| formula | symmetry | method | result |
|---|---|---|---|
| β′-As2Te3 | - | r²SCAN+rVV10 | electrons per atom (filled shells, As 4s) 1.9; band centre from the valence band top (filled shells, As 4s) -10.80 eV; electrons per atom (filled shells, As 4p) 3.0; band centre from the valence band top (filled shells, As 4p) -4.20 eV; electrons per atom (filled shells, Te 5s) 1.9; band centre from the valence band top (filled shells, Te 5s) -11.16 eV |
| Nb2O15P4 | P21 | DFT (r2SCAN) | electron mass (along c) 4.2 m_e; electron mass (along b) 7.6 m_e; electron mass (normal to the bc plane) 30 m_e |
| Y2Pt6Sn | C2/m | DFT (r2SCAN) | resistivity times mean free path along worst axis 25.1 ×10⁻¹⁶ Ω m² |
| Ag2MnZn4 | Cmmm | DFT (r2SCAN) | field gradient Vzz (Mn) 1.04 ×10²¹ V/m²; field gradient's asymmetry (Mn) 0.16; quadrupole coupling size (Mn) 8.33 MHz; highest NQR line (Mn) 2.49 MHz; field gradient Vzz (Ag) -2.44 ×10²¹ V/m²; field gradient's asymmetry (Ag) 0.39 |
| MgCoPdO4 | Imma | r²SCAN+U shifted to the HSE06 gap | calculated onset above band gap 0.63 eV; onset of direct absorption at 10 per μm 2.33 eV; direct absorption at 589 nm 6.3 per μm; efficiency of an ideal solar cell 0.5 μm thick by direct absorption 15.4 % |
| Ag7Ca3Zn4 | C2/m | DFT (r2SCAN) | states at the Fermi level 0.40 per eV per atom |
| Ac2AgO8Os | P-1 | DFT (r2SCAN) | daylight through a 10 nm film 43 %; width of hyperbolic range 0.64 eV; mean interband ε2 from 800 to 2500 nm 1.3 |
| FHg2Tl | Pmmn | r²SCAN+rVV10 | electron density of states mass 0.93 m_e; effective density of conduction states at 300 K 2.3e+19 per cm³; distance to the next conduction band 0.00 eV; hole mass 0.60 m_e; hole density of states mass 2.1 m_e; effective density of valence states at 300 K 7.6e+19 per cm³ |
| AgFePd6 | P4/mmm | DFT (r2SCAN) | field gradient Vzz (Fe) -0.86 ×10²¹ V/m²; field gradient's asymmetry (Fe) 0.00; field gradient Vzz (Ag) 1.19 ×10²¹ V/m²; field gradient's asymmetry (Ag) 0.00 |
| Al2Cu9Ge | P4/mmm | DFT (r2SCAN) | mean Bader charge (Cu) -0.34 e; mean Bader charge (Al) 1.61 e; mean Bader charge (Ge) -0.13 e |
| As3BiPt4Sr2 | P-4m2 | DFT (r2SCAN) | mean Bader basin volume (Sr) 18.3 Å³; mean Bader basin volume (Pt) 23.9 Å³; mean Bader basin volume (Bi) 23.2 Å³; mean Bader basin volume (As) 19.4 Å³ |
| Ag7BaF12 | Im-3 | DFT (r2SCAN) | states at the Fermi level per eV per atom of its element (Ag 4d) 0.86; states at the Fermi level per eV per atom of its element (Ba 5d) 0.013; states at the Fermi level per eV per atom of its element (F 2p) 0.25 |